PtSeTe in P3m1 was studied in MS2, where its mean density of states in a window of roughly ±0.4 eV centred on E_F equals 0.300 states/eV per atom.
Within GFN1-xTB (tight binding), Si2GeC in P-4m2 is found to have a mean density of states in a window of roughly ±0.4 eV centred on E_F of 0.112 states/eV per atom, a Hill shear modulus of 65.97 GPa, a Young's modulus (Voigt–Reuss–Hill average) of 168.4 GPa, a Hill-averaged Poisson ratio of 0.276, an aggregate compressional wave velocity V_P of 7.715 km/s and a transverse sound velocity v_t of the polycrystalline aggregate of 4.290 km/s.
Within LDA, the point defect Vac(Mo)× in Nb-Mo-Ru compound NbMoRu6 in P4/mmm (biaxially strained by +2% in the (001) plane, cell of 32 atoms) is found to have a mean density of states in a window of roughly ±0.4 eV centred on E_F of 1.198 states/eV per atom.
The point defect N(i)× in zirconium titanium nitride (Zr3TiN2) in Amm2 (24-atom simulation cell) was studied in PBE, where its mean density of states in a window of roughly ±0.4 eV centred on E_F equals 0.511 states/eV per atom.
O substituting for N (site 2 of 3) in HfZr4N5 in C2/m (1 in 15) was studied in MS2, where its mean density of states in a window of roughly ±0.4 eV centred on E_F equals 0.312 states/eV per atom.
Within r2SCAN+rVV10, the point defect Ga(Al) (11-fold site) in δ-Al3Ni2 in P-3m1 (on 1 of 18 sublattice sites) is found to have a mean density of states in a window of roughly ±0.4 eV centred on E_F of 0.275 states/eV per atom.
The point defect In(Ca) in lithium calcium cadmium germanide (Li4CaCdGe2) in R-3m (on 1 of 4 sublattice sites) was studied in PBEsol, where its mean density of states in a window of roughly ±0.4 eV centred on E_F equals 0.247 states/eV per atom.
The point defect Se(Cl) in zirconium titanium chloride (ZrTiCl6) in P-31m (16.7% Se doping) was studied in LDA, where its mean density of states in a window of roughly ±0.4 eV centred on E_F equals 0.190 states/eV per atom, its total magnetic moment per cell equals 0.000 Bohr magnetons and its maximum spin magnetic moment on a single atom equals 0.000 Bohr magnetons.
Within LDA, the point defect Sc(Y) in hexagonal Laves phase YOs2 (25% Sc doping) is found to have a mean density of states in a window of roughly ±0.4 eV centred on E_F of 0.931 states/eV per atom.
A neutral Ti vacancy in Hf4TiC5 in R-3m (40-atom cell) was studied in r²SCAN, where its mean density of states in a window of roughly ±0.4 eV centred on E_F equals 0.236 states/eV per atom.
zirconium titanium nitride (Zr2TiN3) in P-3m1 was studied in WC, where its mean density of states in a window of roughly ±0.4 eV centred on E_F equals 0.340 states/eV per atom.
Within LDA, the Pt-Ga compound PtGa4 in Ccce (remark: doubtful) is found to have a mean density of states in a window of roughly ±0.4 eV centred on E_F of 0.372 states/eV per atom.
Within PBEsol, a neutral N-on-C antisite in HfZr3CN3 in Amm2 (32-atom cell) is found to have a mean density of states in a window of roughly ±0.4 eV centred on E_F of 0.283 states/eV per atom.
the Co-Ni-Al compound CoNi2Al3 in P-3m1 was studied in PBEsol, where its mean density of states in a window of roughly ±0.4 eV centred on E_F equals 0.612 states/eV per atom.
MnCoFe4O8 in F-43m was studied in PBEsol (remark: doubtful), where its mean density of states in a window of roughly ±0.4 eV centred on E_F equals 0.784 states/eV per atom, its degree of spin polarisation around E_F equals -79.26 % and its ΔE_mix vs. Fd-3m CoFe2O4 and Fd-3m MnFe2O4 equals 3.447 meV/atom.
Se substituting for Te in MoReS3Te in P3m1 (1 in 4) was studied in PBE+D3(BJ), where its mean density of states in a window of roughly ±0.4 eV centred on E_F equals 0.249 states/eV per atom.